Simulation summary

According to PBEsol, an Al(Pb) center (8-fold site) in α-Pb3V2O8 (site fraction 1/6) has a total magnetic moment per cell of 1 μB and a maximum local spin moment of 0.322 μB. According to PBEsol, a F(S) center (site 2 of 3) in ordered MoS1.5Se0.5 (space group P3m1, No. 156) (site fraction 1/12) has a total magnetic moment per cell of 1 μB and a maximum local spin moment of 0.271 μB. At the PBE level, a neutral V(As) center in CuAu-ordered Al0.5Ga0.5As (space group P-4m2, No. 115) (supercell of 32 atoms) (remark: doubtful) shows a total magnetic moment per cell of 0.319 μB and a maximum local spin moment of 0.030 μB. At the PBE level, a neutral V(Sr) center (6-fold site) in alpha-Sr3P2O8 (supercell of 52 atoms) shows a total magnetic moment per cell of 2 μB and a maximum local spin moment of 0.112 μB. At the PBE level, a neutral V(Cl) center in B2 CsCl (supercell of 32 atoms) shows a total magnetic moment per cell of 0.926 μB and a maximum local spin moment of 0.092 μB. According to BLYP, a N(C) center in a sheet of C (site fraction 1/32) (remark: doubtful: the moment doesn't fit the electron count, so bands are partly filled on this k-mesh) has a total magnetic moment per cell of 0.554 μB and a maximum local spin moment of 0.051 μB. According to PBE, a neutral V(Na) center in NaBiSeTe (space group R3m, No. 160) (supercell of 28 atoms) (remark: doubtful) has a total magnetic moment per cell of 0.442 μB and a maximum local spin moment of 0.023 μB. According to PBE, a neutral Ge vacancy (site 2 of 2) in GeSi2N4 (space group Pm) (28-atom cell) has a total magnetic moment per cell of 4 μB and a maximum local spin moment of 0.612 μB.